Calculated properties

bare Si(100) p(2×2) surface with tilted dimers, O atom (bonded to C; 4.1 Å above the adsorbate-free surface's top heavy atom) of intact adsorbed W(CO)6, 0.85 nm⁻² coverage
functional: r2SCAN on r2SCAN+rVV10 geometries
remark: at best metastable, as a reacted form is lower
Bader charge of O (ground state): -1.12 e

bare Ru(0001), reaction Hf(NO3)4 → HfN4O12* (with its ring open) at a full inhibitor layer of (dimethylamino)trimethylsilane (bound by SiMe3(NMe2) → SiC5H14N* + ½ H2; 1.9 per nm²), 1.57 nm² cell, gas at 10 Pa
functional: transition-state theory on optB88-vdW//r2SCAN+rVV10
remark: not checked against measurements; from a constrained structure, not a true saddle; other bonds change too; the inhibitors move aside, over an unknown barrier; the rate leaves out the wait in a deeper state, so may be far too fast; the top may be a constrained point on the way into the layer; with estimated vibrations
log10 of the reverse rate constant in s⁻¹ (250 °C): -19.7
log10 of the reaction probability per collision (250 °C): 0.0

Si4O5N2 on Si(001), N atom (bonded to 1 H at 1.03 Å and 3 Si at 1.80 to 1.83 Å; bonded to the added H; 1.9 Å into the amorphous Si4O5N2 from the interface) at interstitial H (charge +1; 1.7 Å into the amorphous Si4O5N2 from the interface) in a stack
functional: PBEsol ΔSCF on HSE06 geometries
remark: atoms' shifts narrowly missed their lab check; one small model of the interface
core-level N 1s binding-energy shift (relative to the same atom without the defect): 2.68 eV
initial-state part of the N 1s shift (relative to the same atom without the defect): 2.52 eV
final-state (screening) part of the N 1s shift (relative to the same atom without the defect): 0.16 eV

N$_2$OSi$_2$ (#36), C replacing N, charge state -1, C1 symmetry
functional: r²SCAN
mean distance from C to 3 Si neighbours (for the defect's C): 1.738 Å
net spin moment: 0 μB

W (#229), interstitial F at the 1/2⟨111⟩ 71° mixed dislocation, b = 1/2⟨111⟩, line direction ⟨111⟩, slip plane (110), defect spacing of 8.2 Å along the line
functional: r2SCAN on PBEsol geometries
remark: this method missed its lab check
binding energy to the dislocation (positive if they attract): 3.82 eV

atomic F adsorbed on α-cristobalite SiO2(101) with 2.4 OSiMe3 and 2.4 OH per nm², coverage 0.61 per nm²
functional: r2SCAN+rVV10
remark: distant slab atoms move, so it may depend on the cell's size; one of several forms of this termination; at best metastable, as a reacted form is lower in r2SCAN+rVV10
net Bader charge on the adsorbate: -0.86 e
vacuum level shift on adsorption: -0.33 eV
magnitude of the adsorbate's Hirshfeld spin moment: 0.03 μB

gaseous Ge(OH)(OiPr), name: hydroxo(isopropoxo)germanium
functional: binary-encounter-Bethe (BEB) theory on Hartree-Fock orbitals with an ωB97M-V threshold
remark: not checked against measurements
peak total electron-impact ionization cross section: 13.9 Å²
electron energy at the peak of the ionization cross section: 80 eV

gas-phase reaction Ti(tBu)Cl3 → TiCl3 + tBu
functional: a collision-limit estimate on CCSD(T)//PBE0-D3(BJ)
remark: not checked against measurements
log10 of an upper bound on the high-pressure rate constant in s⁻¹ (200 °C): -3.6
log10 of an upper bound on the high-pressure rate constant in s⁻¹ (300 °C): 0.4
log10 of an upper bound on the high-pressure rate constant in s⁻¹ (400 °C): 3.2

wurtzite AlN containing 16.7 at.% lanthanum relative to total cations, zero external stress, single Al$_{40}$La$_8$N$_{48}$ SQS cell, lowest-lying free (unconstrained) switching path found, 48-f.u. cell
functional: r²SCAN
remark: not checked against measurements
switching barrier: 40.4 meV per formula unit

clean Mo(110), surface Mo atom (bonded to H and 10 Mo, and to C and Hf of the adsorbate; 0.1 Å above the adsorbate-free surface's top heavy atom; one of 2 alike) beside reacted HfCp2Me2 (split into C11H13Hf (on Mo) and CH3 (on Mo)), 0.89 nm⁻² coverage
functional: r2SCAN on r2SCAN+rVV10 geometries
remark: other products may be lower
Bader charge of Mo (ground state): 0.10 e
Bader charge of Mo (with the core hole, counting its charge): -0.35 e

H-covered In0.25Ga0.75N(000-1), reaction Mg(C5H5)2(g) + H* → MgC5H5* + C5H6(g) (exchange with a surface group; the molecule's C atom bonds to the surface group's H atom, and the rest of the molecule stays on the surface) at a surface N atom, H on three top atoms in four, 1.11 nm² cell
functional: r2SCAN+rVV10
remark: not checked against measurements; one random arrangement of the alloy
adsorption energy before reaction (negative if bound): -1.17 eV
reaction energy (from the separated reactants to the separated products): 0.13 eV
reaction energy (from the separated reactants to the adsorbed products, before desorption): -0.36 eV
desorption energy of the gaseous product: 0.49 eV

a-HfO$_2$ (6.7 F/nm²), N atom (bonded to 2 C and Si, and to Hf of the surface) of intact adsorbed SiMe3(NMe2), 0.84 nm⁻² coverage
functional: r2SCAN ΔSCF on r2SCAN+rVV10 geometries
remark: its lab check passed, but had no case like this; one small patch, and a learned potential made the glass; the surface is metastable, as it has a lower form
core-level N 1s binding energy (from the vacuum level of the adsorbate-free surface, calibrated to one measured line): 404.86 eV

alpha-GaN, O-H pair (O$_{\mathrm{N}}$–H$_{\mathrm{i}}$), lowest-energy configuration for each charge state
functional: DD-r2SCAN
remark: the pair may not be bound; not checked against measurements
transition level above valence band (+2/0): 2.29 eV
pressure coefficient of the transition level's height above the valence band (+2/0): -5 meV/GPa
pressure coefficient of the transition level's depth below the conduction band (+2/0): 42 meV/GPa

CH$_3$CH(CH$_2$)NC(CH$_3$)NCH(CH$_3$)CH$_3$(a) → CH$_3$CH(CH)NC(CH$_3$)NCH(CH$_3$)CH$_3$(a) + H(a) on the Co(0001) facet
functional: r2SCAN+rVV10//rev-vdW-DF2
remark: the same calculation in rev-vdW-DF2 missed its lab check; its magnetic state may differ from rev-vdW-DF2's
activation barrier from the adsorbed reactant: 0.83 eV

interstitial O in amorphous InGaZnO4, at a site where it rests at charge 0 as a peroxide ion, with O bonded to Ga at 1.86 Å, Ga at 2.25 Å, and O bonded to Zn at 1.92 Å, Fermi level at the conduction band minimum, against ½O2
functional: r²SCAN
remark: a learned potential made the glass; not checked against measurements, and a related check on crystals missed; one site in one model; includes a lasting rearrangement of the glass
formation energy (charge 0): 0.84 eV
formation energy (charge -2): -1.32 eV

gas-phase electron-impact dissociative ionization e + PH$_2$(OH) → PH$_2$⁺ + OH + 2e
functional: r2SCAN-D4//ωB97X-D3(BJ)
remark: not checked against measurements
thermochemical threshold energy at 0 K: 13.73 eV